Sr2Pd4P3 (I-4m2), (100) surface, 8.4 Å film | DFT-HSE06 | N(E) within ~0.2 eV of E_F: 0.366 states/eV per atom
NaIn2GaI4 (P2/m) | DFT-PBEsol | calculated maximum bandgap in the neighbourhood of the Fermi energy: 1.018 eV | calculated energy separation between the highest filled and lowest empty states: 1.018 eV
La4Pt3Au (Pmm2), neutral Au-on-Pt antisite defect (Au_Pt) (site 3 of 3), 32-atom cell, from the pure elements | BEEF-vdW (remark: doubtful: it includes the strain energy of another functional's geometry) | E_form: 0.77 eV
Ag2Cu2TeO6, film with its surfaces parallel to the (010) planes, about 9 Å thick (on the ordered crystal's own axes), with Zn for the outermost Cu | BEEF-vdW | largest atomic spin magnetic moment: 0.552 μB
Mg2CdZnSe4 (I-42m), As substituting for Se (As_Se), 1 in 16 | DFT-HSE06 | calculated energy separation between the highest filled and lowest empty states: 0.000 eV
Li4AgCu (Amm2) | DFT (LDA) | calculated band gap: 0.00 eV
HfZr2VTe8 (P2/m), neutral Te vacancy (Vac_Te) (site 2 of 4), 24-atom cell | rVV10 | N(E) within ~0.4 eV of E_F: 0.587 states/eV per atom | DOS spin polarization near E_F: 37.50 % | net spin magnetic moment per cell: 4.131 μB | largest atomic spin magnetic moment: 1.720 μB
ordered Ta0.25Nb0.75Fe2 (R3m), Mn substituting for Fe (Mn_Fe) (site 2 of 4), 1 in 32 | DFT-PBEsol | N(E) within ~0.4 eV of E_F: 1.333 states/eV per atom | DOS spin polarization near E_F: -4.69 % | net spin magnetic moment per cell: 25.95 μB | largest atomic spin magnetic moment: 1.087 μB